Calculated properties

VLiK2S4 (space group Fddd) by TPSS => calculated bandgap energy 1.72 eV
VSe2, 2D sheet, in-plane strain: +1.5%, biaxial by HSE06 hybrid DFT (remark: not the ground state) => calculated bandgap energy 0.00 eV
Mo3WS7Se (space group P3m1) by HSE06@PBE => calculated bandgap energy 1.11 eV
Bi4P (space group I4/mmm) by DFT (PBE) => calculated bandgap energy 0.00 eV
TaWSe4 (space group Pmmn), +1% uniaxial strain along [001] by PBE+D3(BJ) => calculated bandgap energy 0.00 eV
rock-salt PbTe (space group Fm-3m), under uniaxial strain of +2% in the [001] direction by GW (G₀W₀@PBE) => calculated bandgap energy 1.16 eV; vs experiment: unstrained PbTe (Fm-3m): band gap 0.3 eV (298 K)
PbSnBa2O6 (space group P4/mmm), -2% (100) biaxial strain by DFT (PBEsol) => calculated bandgap energy 0.00 eV
MoHfCN (space group Pm), +1% (001) biaxial strain by DFT (PBE) => calculated bandgap energy 0.00 eV